With rev-vdW-DF2, we obtain for an ordered monolayer of the sulfonic acid C6H6O3S (R-SO3H → RSO3* + ½ H2, R = phenyl) on bare Al(111) (3.63 molecules per nm², 1 per cell) (remark: not checked against measurements; a thicker slab binds a little more weakly) an energy change per molecule on reaction of the gas with the uncoated surface (negative if energy is released) of -2.23 eV and a monolayer formation energy per unit area from the uncoated surface and the gas (negative if favourable) of -8.1 eV/nm².
Calculations on an ordered monolayer of the carboxylic acid C5H10O2 (R-COOH → RCOO* + H*, R = butyl, H* on a surface anion) on bare tetragonal SrTiO3(001), SrO-ended (Γ = 4.95 molecules nm⁻², 3/cell) with r²SCAN+rVV10 on rev-vdW-DF2 geometries (remark: not checked against measurements) yield an energy change per molecule on reaction of the gas with the uncoated surface (negative if energy is released) of -2.41 eV.